Simulation summary

r2SCAN meta-GGA predicts that the (110) facet of HfTaN (space group P4/nmm, #129) has a work function of 3.86 eV. r2SCAN meta-GGA predicts that the (10-11) surface of Hf3O (space group R-3c) has a work function of 3.23 eV. r²SCAN+rVV10 predicts that the (321) surface of RbHg2In4 (space group I4/mmm) has a work function of 3.11 eV. r2SCAN meta-GGA predicts that the (102) surface of Pd5GeSb (space group P4/mmm) has a work function of 4.68 eV. r²SCAN+rVV10 gives the (111) facet of TiTe₄ (space group P4/mcc, #124) a work function of 4.77 eV. r2SCAN meta-GGA gives the (132) facet of V₅C₂ (space group P-1, #2) a work function of 3.43 eV. r2SCAN meta-GGA gives the (001) facet of BaAu₄Al₄ (space group I4/m, #87) a work function of 4.13 eV. r²SCAN+rVV10 predicts that the (01-18) surface of In3S (space group R-3m) has a work function of 4.13 eV. r2SCAN meta-GGA gives the (110) facet of TaAl (space group P4/mmm, #123) a work function of 4.13 eV. r2SCAN meta-GGA gives the (113) surface of PaRhAl5 (space group P4/mmm) a work function of 3.92 eV. r2SCAN meta-GGA gives the (116) facet of Fe₅Al₂Si (space group I4/mmm, #139) a work function of 4.46 eV. r2SCAN meta-GGA predicts that the (114) surface of Ca3Ni4Si4 (space group Immm) (no spin) has a work function of 3.78 eV.